Simulation summary

Compound; Case; Theory; Remark; Result
amorphous SiO2 with a surface OH concentration of 4.1 per nm²; "reaction O-SiH(NMe2)2* + H2O → O-SiH(NMe2)(OH)* + HNMe2 (co-reactant's ligand exchange; following O-H* + SiH(NMe2)3 → O-SiH(NMe2)2* + HNMe2; the grafted Si is bonded to one O of the surface), 1.45 nm² cell"; ωB97M-V//r2SCAN+rVV10 with a CCSD(T) cluster correction; "r2SCAN+rVV10 missed its lab check on barriers; a higher saddle may lie on the way; one patch of a glass that a learned potential made"; "barrier height referenced to the adsorbed state 0.51 eV; transition-state energy relative to the separated reactants 0.04 eV; overall activation energy, largest rise from any state to a later one, with desorption included 0.51 eV"
amorphous Si3N4 with 4.3 NH2 and 4.3 NH per nm²; "reaction N-H* + Ru(EtCp)(dmpd) → N-Ru(EtCp)* + Hdmpd (Ru(EtCp)(dmpd) = (2,4-dimethylpentadienyl)(ethylcyclopentadienyl)ruthenium) at a full inhibitor layer of acetylacetone (enol) (bound by Hacac + NH2* → C5H7O2* + NH3; 3.4 per nm²), less one molecule per cell,, 1.16 nm² cell"; r2SCAN+rVV10; "not checked against measurements; a higher saddle may lie on the way; crowded by its periodic images; from a constrained structure, not a true saddle; its edge-sharing tetrahedra may be unusually reactive; one patch of a glass that a learned potential made; the constraint may raise the top; the slab has a lower form"; surface reaction barrier starting from the adsorbed state 2.96 eV
clean Si(001)-2×1; "reaction SiH3CH3(g) → SiH2CH3* + H* (dissociative adsorption; SiH2CH3 goes to the Ge atom and H to the Si atom) at the two atoms of one dimer (bare Si and bare Ge), 2.36 nm² cell"; HSE06-D3(BJ)//r2SCAN+rVV10; r2SCAN+rVV10 missed its lab check on barriers; "barrier height referenced to the adsorbed state 0.50 eV; transition-state energy relative to the separated reactants -0.28 eV; reverse barrier 1.84 eV; overall energy barrier (largest rise from any state to a later one) 0.50 eV"
α-Al2O3(0001), hydroxylated, 15.3 bridging OH groups/nm²; "reaction O-H* + O-MoF5* → (O)2MoF4* + HF (later ligand exchange; following O-H* + MoF6 → O-MoF5* + HF; the grafted Mo is bonded to one O of the surface), 1.37 nm² cell"; HSE06-D3(BJ)//r2SCAN+rVV10; "r2SCAN+rVV10 missed its lab check on barriers; a higher saddle may lie on the way; a lower path may exist"; "ΔE‡ 1.58 eV; backward barrier from the adsorbed products 1.10 eV"
H/AlN(0001); "reaction GaCl3(g) + H* → GaCl2* + HCl(g) (exchange with a surface group; the molecule's Cl atom bonds to the surface group's H atom, and the rest of the molecule stays on the surface) at a surface Al atom, H on three top atoms in four, 1.00 nm² cell"; ωB97M-V//r2SCAN+rVV10; not checked against measurements; "barrier height referenced to the adsorbed state 1.96 eV; transition-state energy relative to the separated reactants -0.20 eV"
glassy HfF4; ligand transfer F* + Hhfac → hfac* + HF, which hands hfac to a top Hf atom (originally bonded to 6 F), 1.39 nm² cell; RPBE//r2SCAN+rVV10; "r2SCAN+rVV10 missed its lab check on barriers; a lower path may exist; one site of one small amorphous model; the saddle may be that of another motion"; "E(TS) − E(adsorbed state) 1.32 eV; transition-state energy relative to the separated reactants 1.46 eV; backward barrier from the adsorbed product state 0.01 eV"
hydroxylated anatase TiO2(001), with 4.7 terminal OH per nm²; "reaction (O)2TiCl2* + H2O → (O)2TiCl(OH)* + HCl (co-reactant's ligand exchange; following O-H* + TiCl4 → O-TiCl3* + HCl and then O-H* + O-TiCl3* → (O)2TiCl2* + HCl; the grafted Ti is bonded to two O of the surface), 1.28 nm² cell"; rev-vdW-DF2//r2SCAN+rVV10; r2SCAN+rVV10 missed its lab check on barriers; "barrier height referenced to the adsorbed state 0.54 eV; transition-state energy relative to the separated reactants -0.11 eV; backward barrier from the adsorbed products 0.09 eV; overall activation energy, largest rise from any state to a later one, with desorption included 0.84 eV"
Si(111), with one H on each top Si atom; etch step (*Si)SiH(OH)2 + HF(g) → *SiH + SiHF(OH)2(g) (HF breaking the last Si-Si back bond), 1.15 nm² cell; rev-vdW-DF2//r2SCAN+rVV10; r2SCAN+rVV10 missed its lab check on barriers; "E_act (adsorbed reactants → TS) 1.45 eV; transition-state energy relative to the separated reactants 1.00 eV; backward barrier from the surface-bound products 2.44 eV"
hydroxylated monoclinic ZrO2(-111) facet bearing 4.5 bridging OH groups per square nanometer; reaction MoO2Br2 → MoO2Br* + Br*, 1.33 nm² cell; r2SCAN+rVV10; "this method missed its lab check on barriers; an approximate top, which may be no true saddle; an unconfirmed saddle; includes a rearrangement of the surface; the adsorbed molecule has a nearly broken bond"; surface reaction barrier starting from the adsorbed state 0.07 eV
GaN(10-10) surface with every top-layer Ga capped by one NH2 and every top-layer N capped by one H; reaction N-H* + MoO2Cl2 → N-MoO2Cl* + HCl (first ligand exchange), 0.99 nm² cell; HSE06-D3(BJ)//r2SCAN+rVV10; "r2SCAN+rVV10 missed its lab check on barriers; a higher saddle may lie on the way"; "barrier height referenced to the adsorbed state 0.67 eV; transition-state energy relative to the separated reactants -1.24 eV; backward barrier from the adsorbed products 0.75 eV; overall activation energy, largest rise from any state to a later one, with desorption included 1.59 eV"
bare rutile SnO2(110); reaction HfCl4 → HfCl3* + Cl* (dissociative adsorption), 1.29 nm² cell; r2SCAN+rVV10; "this method missed its lab check on barriers; sensitive to the slab's thickness; the saddle may be that of another motion"; "barrier height referenced to the adsorbed state 0.51 eV; transition-state energy relative to the separated reactants -2.76 eV; reverse barrier 1.47 eV"
clean TiN(100) surface; "reaction Hthd → thd* + H* (by O-H scission, with the H going to the surface's N; Hthd = 2,2,6,6-tetramethyl-3,5-heptanedione (enol)), 1.78 nm² cell"; r2SCAN+rVV10; "this method missed its lab check on barriers; a structure isn't fully relaxed; the path was followed in a higher electronic state"; "surface reaction barrier starting from the adsorbed state 1.07 eV; transition-state energy relative to the separated reactants -1.30 eV"
clean (110) surface of tungsten; "reaction SiMe2(C2H4CF3)(NMe2) → C7H15F3NSi* + H* (by C-H scission; SiMe2(C2H4CF3)(NMe2) = (dimethylamino)dimethyl(3,3,3-trifluoropropyl)silane), 1.13 nm² cell"; RPBE//r2SCAN+rVV10; r2SCAN+rVV10 missed its lab check on barriers; "surface reaction barrier starting from the adsorbed state 0.54 eV; transition-state energy relative to the separated reactants 1.28 eV"
H-precovered 4H-SiC(000-1) surface with bilayer steps, bare only where the reaction needs open sites; reaction Br* + H* → HBr(g) (recombinative desorption) at an atom of a step's edge and a top atom bonded to it (Si-Br and C-H), 2.62 nm² cell; ωB97M-V//r2SCAN+rVV10; "r2SCAN+rVV10 missed its lab check on barriers; the saddle may be that of another motion"; "ΔE‡ 3.70 eV; backward barrier from the adsorbed products -0.03 eV; overall activation energy, largest rise from any state to a later one, with desorption included 4.03 eV"
clean (0001) surface of ruthenium; reaction SiMe3(NHSiMe3) → Si2C5H16N* + CH3* (SiMe3(NHSiMe3) = hexamethyldisilazane), 1.01 nm² cell; optB88-vdW//r2SCAN+rVV10; r2SCAN+rVV10 missed its lab check on barriers; "surface reaction barrier starting from the adsorbed state 0.73 eV; transition-state energy relative to the separated reactants -0.15 eV"
monoclinic HfO2(001) ALD starting surface with 7.6 bridging hydroxyls (OH) per nm²; reaction O-H* + Hf(NMe2)4 → O-Hf(NMe2)3* + HNMe2 (first ligand exchange), 1.06 nm² cell; rev-vdW-DF2//r2SCAN+rVV10; "r2SCAN+rVV10 missed its lab check on barriers; a barrierless path may exist; a lower path may exist; crowded by its periodic images"; "barrier height referenced to the adsorbed state 0.02 eV; transition-state energy relative to the separated reactants -1.72 eV; backward barrier from the adsorbed products 0.35 eV"